* reconstruction of clean monoclinic HfO2(001) in which 2 F were then put in place of O at 2.8 per nm², recoil ejection of HfF3 from the surface, outward-normal kick to the whole HfF3 group incl. shared ligands, 4 Hf-O and 3 F-Hf bonds to the surface, Hf 1.60 Å below the highest atom, 1.06 nm² cell, 0 K, one trajectory, 30.52 eV recoil: r2SCAN molecular dynamics magnetic moment within the HfF3's atomic spheres (at 227.13 fs) 0.00 μB, magnetic moment within the HfF3's atomic spheres (at 260.18 fs) 0.30 μB